First-principles data

Q: What does r2SCAN+rVV10 give for LiTlThS3 (Cmcm, orthorhombic)?
A: The mean atoms-in-molecules (AIM) basin volume for Li is 3.4 Å3, the mean atoms-in-molecules (AIM) basin volume for Tl is 30.6 Å3, the mean atoms-in-molecules (AIM) basin volume for Th is 20.9 Å3 and the mean atoms-in-molecules (AIM) basin volume for S is 31.9 Å3.

Task: estimate the r2SCAN meta-GGA result for Co2SbTe3 (Pm, monoclinic).
Answer: mean atoms-in-molecules (AIM) basin volume for Co 12.8 Å3, mean atoms-in-molecules (AIM) basin volume for Sb 24.4 Å3 and mean atoms-in-molecules (AIM) basin volume for Te 26.5 Å3

Q: What does r2SCAN meta-GGA give for Cr2Ni3B6 (Amm2, orthorhombic)?
A: The mean atoms-in-molecules (AIM) basin volume for Cr is 8.2 Å3, the mean atoms-in-molecules (AIM) basin volume for Ni is 9.0 Å3 and the mean atoms-in-molecules (AIM) basin volume for B is 7.2 Å3.

Q: What does r2SCAN+rVV10 give for SrSn2P2 (P-3m1, trigonal)?
A: The mean atoms-in-molecules (AIM) basin volume for Sr is 18.9 Å3, the mean atoms-in-molecules (AIM) basin volume for Sn is 28.9 Å3 and the mean atoms-in-molecules (AIM) basin volume for P is 29.8 Å3.

Q: What does r2SCAN+rVV10 give for Ag2ZnP2S6 (C2/c, monoclinic)?
A: The mean atoms-in-molecules (AIM) basin volume for Ag is 20.6 Å3, the mean atoms-in-molecules (AIM) basin volume for Zn is 11.9 Å3, the mean atoms-in-molecules (AIM) basin volume for P is 11.3 Å3 and the mean atoms-in-molecules (AIM) basin volume for S is 24.7 Å3.

Q: What does r2SCAN meta-GGA give for Ti3PdO (Pm-3m, cubic)?
A: The mean atoms-in-molecules (AIM) basin volume for Ti is 10.8 Å3, the mean atoms-in-molecules (AIM) basin volume for Pd is 26.1 Å3 and the mean atoms-in-molecules (AIM) basin volume for O is 9.4 Å3.

Task: estimate the r2SCAN meta-GGA result for Ca3Mg3In8 (Immm, orthorhombic).
Answer: mean atoms-in-molecules (AIM) basin volume for Ca 16.2 Å3, mean atoms-in-molecules (AIM) basin volume for Mg 11.2 Å3 and mean atoms-in-molecules (AIM) basin volume for In 35.0 Å3

Task: estimate the r2SCAN meta-GGA result for Mg2RhIn (P63/mmc, hexagonal).
Answer: mean atoms-in-molecules (AIM) basin volume for Mg 7.1 Å3, mean atoms-in-molecules (AIM) basin volume for Rh 36.5 Å3 and mean atoms-in-molecules (AIM) basin volume for In 26.2 Å3